Simulation summary

r2SCAN on HSE06 geometries predicts that Cl on O's site next to Si on Zr's site in monoclinic ZrO2 (P21/c) (charge 0, spin 1/2, on the O site with 3 Zr at a mean 2.09 Å, about C1 symmetry, nucleus: Zr with 7 O at 2.05 to 2.32 Å, 5.65 Å from the atom with the most spin) (remark: hardly checked against measurements for such a metal; this charge is never the stable one; much of the isotropic part may be the PAW potential's error; the isotropic part is numerically unsure by about 3 MHz; the orbital term is left out, and may be large; the isotropic part lacks core polarization; in a test radical the isotropic part was over 25% off the all-electron value) has an isotropic hyperfine parameter a for zirconium-91 of -5.34 MHz. HSE06 gives a strontium-for-hafnium substitution (Sr(Hf)) in ordered Hf0.5Zr0.5O2 (Pc, #7) (polar orthorhombic phase, Hf and Zr in alternate (001) planes, charge -1, spin 1/2, about C1 symmetry, nucleus: Zr with 7 O at 2.01 to 2.35 Å, 2.1 Å from the atom with the most spin) (remark: this charge is never the stable one; the isotropic part is numerically unsure by about 3 MHz; the isotropic part lacks core polarization) an isotropic hyperfine parameter a for zirconium-91 of 14.8 MHz.